First-principles data

* layered hexagonal (held flat) GaN with Sc on 25% of the cation sites, with the dopants filling whole columns along c, stress-free, Ga36Sc12N48 cell: r²SCAN a-axis lattice constant 3.420 angstrom, cell parameter c 4.583 angstrom
* pristine m-HfO2(001), ordered monolayer of the thiol C11H24S (R-SH → RS* + H*, R = undecyl, H* on a surface anion), packing density 2.53 molecules/nm², 2 per supercell: optB88-vdW on rev-vdW-DF2 geometries (remark: not checked against measurements; includes a rearrangement of the surface) ΔE_rxn per molecule (vs uncoated surface + gas, negative if favourable) -2.75 eV
* the reaction Ti(CH3CH(CH3)O)(NH)* + H* → Ti(NH)* + CH3CH(CH3)OH* on N/Ti-terminated TiN(100): r2SCAN+rVV10//rev-vdW-DF2 (remark: this method puts whole depositions too far uphill) reaction energy with each species adsorbed separately 2.17 eV
* the aqueous cleavage of the Ge-H bond of GeH(GeH3)2-H (a cluster model of germanium) by NH2O⁻, 3 further explicit waters, etchant at 1 mol/L, direct path with no adduct: PBE0-D3(BJ)/SMD//B3LYP-D4 (remark: this method missed its lab check) Gibbs free energy of association of the separated reactants into the reactant complex at 25 °C 20.1 kJ/mol, free energy barrier measured from the isolated reactants at 25 °C for forming Ge–O and breaking Ge–H with 2 H transfers 126.8 kJ/mol, G_rel of the product complex (25 °C, reference: infinitely separated reactants) 38.6 kJ/mol
* a-SiO2 with an OH site density of 4.1 sites/nm², reaction O-H* + HfCl4 → O-HfCl3* + HCl at a full inhibitor layer of pivalic acid (bound by tBuCOOH + OH* → C5H9O2* + H2O; 2.8 per nm²), surface cell area 1.45 nm²: r2SCAN+rVV10 (remark: not checked against measurements; one patch of a glass that a learned potential made; the slab has a lower form) transition-state energy referenced to the reactants at infinite separation -0.47 eV, surface reaction barrier starting from the adsorbed state 0.64 eV, ΔE‡ shift of the TS level by the inhibitor (inhibited − uninhibited, best site on each) 0.26 eV, ΔE, separated reactants → adsorbed products -0.64 eV, reaction energy to the fully separated products, referenced to the separated reactants -0.71 eV
* rutile TiO2 with 1 Mg for Ti and 1 O vacancy in 8 formula units, lowest arrangement found, (110) film clamped to the lattice of SnO2, space group P1, the ideal rutile cell's axes a ≤ b: DFT-LDA (remark: the same calculation in PBEsol on the r2SCAN+rVV10 structure missed its lab check; for one orientation of the dopants) electronic dielectric constant along a 5.64, ion-clamped dielectric constant along b 5.78, high-frequency dielectric constant along c 6.16
* amorphous Al2O3 with 7.2 OH per nm², reaction [C2F3O2]* + Mo(CO)6 → [C2F3O2]Mo(CO)5* + CO at a full inhibitor layer of CF3COOH (bound by CF3COOH + OH* → C2O2F3* + H2O; 3.6 per nm²), 1.11 nm² cell: HSE06-D3(BJ)//r2SCAN+rVV10 (remark: not checked against measurements; one patch of a glass that a learned potential made; the separated products may be too high; the slab has a lower form) reaction energy to the fully separated products, referenced to the separated reactants 0.85 eV
* reaction Al(CH3CH(CH2)CH3)3* + Co(tmeda)Cl2* → Al(CH3CH(CH2)CH3)3Cl* + Co(tmeda)Cl* on Al/Co-terminated CoAl(110), tmeda: tetramethylethylenediamine: harmonic transition-state theory on r2SCAN+rVV10//rev-vdW-DF2 (remark: the same calculation in rev-vdW-DF2 missed its lab check on barriers; the energy of spin polarization is rev-vdW-DF2's; may be too high, as its change with spin is borrowed; only an estimate, as no saddle converged; the slab's lower magnetic state isn't used) log₁₀(k1/s⁻¹), forward step, per site with θ = 1 for each adsorbed reactant, T = 200 °C 9.9, log₁₀(k1/s⁻¹), forward step, per site with θ = 1 for each adsorbed reactant, T = 300 °C 9.8, log₁₀(k1/s⁻¹), forward step, per site with θ = 1 for each adsorbed reactant, T = 400 °C 9.7, log10 of the reverse reaction rate per site in s⁻¹ at unit coverages and 300 °C 6.3
* SiBr2I2* → SiBrI2* + Br* on the Si-terminated (10-11) surface of hexagonal MoSi2: harmonic transition-state theory on RPBE//rev-vdW-DF2 (remark: the surface itself rearranges) log10 of the reverse reaction rate per site in s⁻¹ at unit coverages and 300 °C 0.6, reactive sticking coefficient at 300 °C (log10) -14.6
* amorphous Ga-Zn oxide (Ga:Zn = 5:1), O atom (bonded to 2 Ga and 1 Zn; 2.84 Å from the defect) at an O vacancy (charge +2; the missing O was bonded to 3 Ga and 1 Zn; nearest metals Ga at 1.9 Å, Zn at 2.4 Å, Ga at 2.4 Å, Ga at 2.5 Å and Ga at 3.2 Å): r²SCAN (remark: not checked against measurements; a learned potential made the glass; without the cell's charged background, about 0.2 eV higher per unit of positive charge; with the core hole its sign may differ) initial-state O 1s core-level shift (CLS) from the mean O binding energy in the defect-free film -0.03 eV, initial-state O 1s core-level shift (CLS) from the same atom's binding energy in the pristine structure 0.16 eV
* the gas-phase reaction Bi(SiH3)Cl2 → BiCl2 + SiH3: CCSD(T)//PBE0-D3(BJ) (remark: not checked against measurements) reaction enthalpy for bond cleavage at 298 K 198.3 kJ/mol
* SrTl (Pm-3m), relaxed using the r2SCAN functional: LAK + Boltzmann transport with a constant mean free path (remark: the same calculation in r2SCAN missed its lab check) initial slope dρ_H/dB of the ordinary Hall resistivity at 295 K (negative if electron-like) 0.664 ×10⁻¹⁰ m³/C
* Ti at the (11-22)[1-100] symmetric tilt grain boundary of hcp Ru, solute swapped for a Ru atom 1.2 Å from the plane of the boundary, one per 0.95 nm² of boundary area: r²SCAN (remark: this method missed its lab check) energy change on moving the solute from a substitutional site in bulk Ru to the segregation site -0.13 eV
* amorphous mixed oxide of indium, gallium and zinc in the atomic proportions 1:3:2, O atom (neighbours Ga at 1.84 Å (which has 4 O), Ga at 1.88 Å (5 O), In at 2.17 Å (5 O)), sample 7, generated by quenching, no defect introduced: r²SCAN (remark: not checked against measurements; a learned potential made the glass) initial-state O 1s core-level shift (CLS) from the mean O binding energy in the defect-free film 0.26 eV
* free-standing wurtzite (P6_3mc) AlN(0001) slab with 2 cation layers, (2×2) surface cell of 33 Å², F⁻ added to the positive face and H⁺ to the negative face, 3 of each: HSE06 on r2SCAN+rVV10 geometries (remark: not checked against measurements; rough, as the bare film leaves this phase) ΔE_rxn per pair of charges added to the faces (clean-slab reference, HF consumed, exothermic if negative) -1.970 eV
* cleavage of the Si–Si bond in the Si cluster model Si(OH)3-SiH3 by aqueous F⁻, associative pathway, 6 additional explicit waters, etchant concentration 1 mol/L: ωB97M-V/SMD//B3LYP-D4 (remark: this method missed its lab check) Eel(reactant complex) − Eel(separated reactants) -61.1 kJ/mol, relative electronic energy of TS1 (Si–F bond forming, separated reactants = 0) -36.1 kJ/mol, first-intermediate (adduct) electronic energy relative to the free reactants -52.4 kJ/mol, relative electronic energy of TS2 (Si–Si scission, separated reactants = 0) -12.7 kJ/mol, E_elec rel. to isolated reactants (2nd intermediate, bond broken, new group on centre) -44.3 kJ/mol, electronic energy of the third saddle point (H transfer) relative to the separated-reactant limit -35.5 kJ/mol